Computed values

With PET-OMat-S (machine-learned potential), we obtain for tetragonal neptunium diantimonide (P4/nmm) (remark: not the ground state) a lowest optical phonon frequency at Γ (imaginary shown as negative) of 50.20 cm-1.

Calculations on Au3Ge (Imm2) with DFT-r2SCAN yield a lowest optical phonon frequency at Γ (imaginary shown as negative) of 43.01 cm-1.

Calculations on rhombohedral Mn2Co4AlSi (R-3m) with DFT-PBEsol yield a lowest optical phonon frequency at Γ (imaginary shown as negative) of 158.6 cm-1.

Calculations on MgAl2GeO6 (R-3) with MACE-MPA-0 (machine-learned potential) yield a lowest optical phonon frequency at Γ (imaginary shown as negative) of 188.8 cm-1.

Calculations on InAlPSb (P-4m2) with DFT-PBEsol yield a lowest optical phonon frequency at Γ (imaginary shown as negative) of 46.31 cm-1.

With rVV10, we obtain for rhombohedral TaSn2S6 (R-3) a lowest optical phonon frequency at Γ (imaginary shown as negative) of -62.12 cm-1.

Calculations on monoclinic AuCdAlTe3 (Cm) with DFT-PBEsol yield a lowest optical phonon frequency at Γ (imaginary shown as negative) of 22.90 cm-1.

With MACE-MPA-0+D3(BJ) (machine-learned potential), we obtain for trigonal CaAl2SnO6 (P-3m1) a lowest optical phonon frequency at Γ (imaginary shown as negative) of 108.7 cm-1.

Calculations on Mg2SO4 (P2/c) with MACE-MPA-0+D3(BJ) (machine-learned potential) yield a lowest optical phonon frequency at Γ (imaginary shown as negative) of 97.59 cm-1.

With rVV10, we obtain for monoclinic Mn2GeCl6 (C2/m) a lowest optical phonon frequency at Γ (imaginary shown as negative) of 43.45 cm-1.

With PET-OMAD-S (machine-learned potential), we obtain for cubic Cu6PbWS8 (F-43m) a lowest optical phonon frequency at Γ (imaginary shown as negative) of 52.56 cm-1.

With SevenNet-0 (machine-learned potential), we obtain for monoclinic Ca2LaBiO6 (C2/m) a lowest optical phonon frequency at Γ (imaginary shown as negative) of -37.79 cm-1.

With rVV10, we obtain for C4H12P10S8 (P-1) a lowest optical phonon frequency at Γ (imaginary shown as negative) of 49.30 cm-1.

Calculations on ruthenium metal ((0001)-plane biaxial strain: +1.6%) with DFT-r2SCAN yield a lowest optical phonon frequency at Γ (imaginary shown as negative) of 198.1 cm-1.

With DFT-HSE06, we obtain for orthorhombic W2Ru5Ir (Amm2) a lowest optical phonon frequency at Γ (imaginary shown as negative) of 106.1 cm-1.

With DFT-HSE06, we obtain for cubic Mg2Ta2O7 (Fd-3m) a lowest optical phonon frequency at Γ (imaginary shown as negative) of -133.5 cm-1.

With PET-OMat-S (machine-learned potential), we obtain for Mg2Sc2Cu (I4/mmm) a lowest optical phonon frequency at Γ (imaginary shown as negative) of 116.8 cm-1.

With MACE-MPA-0 (machine-learned potential), we obtain for orthorhombic Ca2Ir2Al (Immm) a lowest optical phonon frequency at Γ (imaginary shown as negative) of 78.77 cm-1.

Calculations on triclinic C10H8Br2Cl2N2Pd (P-1) (at 0.5 GPa) with rVV10 yield a lowest optical phonon frequency at Γ (imaginary shown as negative) of 44.96 cm-1.

Calculations on tetragonal ZrIn2Ga (I4/mmm) with DFT-HSE06 yield a lowest optical phonon frequency at Γ (imaginary shown as negative) of 88.28 cm-1.

Calculations on rhombohedral ThBi (R-3m) (+1% [0001] uniaxial strain) with DFT-PBEsol yield a lowest optical phonon frequency at Γ (imaginary shown as negative) of 47.64 cm-1.

Calculations on monoclinic C18H12N2O2 (C2) (at 4 GPa) with rVV10 yield a lowest optical phonon frequency at Γ (imaginary shown as negative) of 70.75 cm-1.

Calculations on orthorhombic Ru3PtAl4 (Pmmm) with SevenNet-0 (machine-learned potential) yield a lowest optical phonon frequency at Γ (imaginary shown as negative) of 65.89 cm-1.

With MACE-MPA-0 (machine-learned potential), we obtain for hexagonal La2NiCuGe2 (P-6m2) a lowest optical phonon frequency at Γ (imaginary shown as negative) of 65.68 cm-1.